Within r2SCAN, an arsenic vacancy defect complexed with selenium on the arsenic site (VAs–SeAs) in zinc-blende gallium monoarsenide (net spin 0 μB at charge 0 and 1 μB at charge -1) (remark: one charge is never the lowest (negative U); the same atoms are lower as another defect; it has rearranged away from the named sites; this method missed its lab check) is found to have a transition level above valence band (0/-1) of 0.45 eV and a transition level below conduction band (0/-1) of 0.51 eV.
Within DD-r²SCAN, a gallium vacancy defect complexed with zirconium on the gallium site (VGa–ZrGa) in beta-gallium sesquioxide (C2/m, #12) (on the Ga site with 4 O neighbours at a mean 1.84 Å and the Ga site with 4 O neighbours at a mean 1.84 Å, net spin 1 μB at charge -1 and 0 μB at charge -2, in a metastable form at charge -1) (remark: it has rearranged away from the named sites; one charge is never the lowest (negative U); such values missed their lab check) is found to have a relaxation energy (charge -1, from the geometry of charge -2) of 1.36 eV, a Huang Rhys factor (charge -1, from the geometry of charge -2) of 34, an effective phonon energy (charge -1, along the -1/-2 configuration coordinate) of 35 meV, a relaxation energy (charge -2, from the geometry of charge -1) of 1.47 eV, a Huang Rhys factor (charge -2, from the geometry of charge -1) of 34 and an effective phonon energy (charge -2, along the -1/-2 configuration coordinate) of 38 meV.
Within r²SCAN+rVV10, a top Pd atom (originally bonded to 4 Cl) carrying 2 Br (the surface has 2 Cl fewer) on (110) surface of α-PdCl2 (1.55 nm² cell) is found to have a Bader charge of the Pd atom of 0.58 e, a total Bader charge of the ligands of -0.41 e, an outward displacement of the Pd atom of 0.09 Å, a length of the Pd atom's shortest bond to the surface of 2.32 Å and a number of the Pd atom's remaining bonds to the surface of 2.
Within r²SCAN+rVV10//rev-vdW-DF2, the conversion of surface-bound HCOOH to surface-bound CHOH and one O adatom on Ru(0001) with acac preadsorbed at an areal density of 2.5 nm⁻² (1.59 nm² cell, acac: acetylacetonate) (remark: the same calculation in rev-vdW-DF2 missed its lab check on clean surfaces' barriers; the clean surface's cell may differ in width) is found to have an energy of the transition state less that on the clean surface, both relative to the gas of 0.50 eV.
The reaction Y-O-H* + GaMe3 → Y-O-GaMe2* + CH4 (next cycle's ligand exchange; following O-H* + YCp3 → O-Y(C5H5)2* + CpH and then O-Y(C5H5)2* + H2O → O-Y(C5H5)(OH)* + CpH and then O-Y(C5H5)(OH)* + H2O → O-Y(OH)2* + CpH; the grafted Y is bonded to three O and one OH of the surface) on α-cristobalite SiO2(101) with 4.9 single silanols per nm² (1.63 nm² cell) was studied in HSE06-D3(BJ)//r²SCAN+rVV10 with a ωB97M-V cluster correction (remark: not checked against measurements; a surface group had already gained or lost an atom, unlike in the equation; the starting fragment isn't quite the equation's), where its adsorption energy before reaction (negative if bound) equals -1.46 eV, its reaction energy (from the separated reactants to the separated products) equals -1.44 eV, its reaction energy (from the separated reactants to the adsorbed products, before desorption) equals -1.54 eV and its desorption energy of the gaseous product equals 0.09 eV.
the reaction Ti(HN(CH3)2)(N(CH3)2)(NH2)(Cp)* → Ti(N(CH3)2)(NH2)(Cp)* + HN(CH3)2* on N/Ti-terminated TiN(100) was studied in r²SCAN+rVV10//rev-vdW-DF2 (remark: the same calculation in rev-vdW-DF2 missed its lab check), where its activation barrier from the adsorbed reactant equals 0.32 eV.
CHCHCHCHCH(a) → CHCHCH(a) + C2H2(a) at the Al-terminated NiAl(100) surface was studied in r²SCAN+rVV10//rev-vdW-DF2 (remark: not checked against measurements), where its reaction energy (each species adsorbed separately) equals -0.75 eV.
C on O's site next to Zn on In's site in bixbyite In2O3 (Ia-3) (in its lowest form at each charge) was studied in HSE06 (remark: not checked against measurements), where its change in formation energy at a hydrostatic volume change of -1.5% (charge +3, Fermi level at the valence band top) equals 195 meV, its change in formation energy at a hydrostatic volume change of +1.5% (charge +3, Fermi level at the valence band top) equals -205 meV, its change in formation energy at -2% biaxial strain in the (001) plane in the most favourable orientation (charge +3, Fermi level at the valence band top) equals 122 meV, its change in formation energy at +2% biaxial strain in the (001) plane in the most favourable orientation (charge +3, Fermi level at the valence band top) equals -342 meV, its change in formation energy at -1% strain under uniaxial stress along [110] in the most favourable orientation (charge +3, Fermi level at the valence band top) equals 5 meV and its change in formation energy at +1% strain under uniaxial stress along [110] in the most favourable orientation (charge +3, Fermi level at the valence band top) equals -90 meV.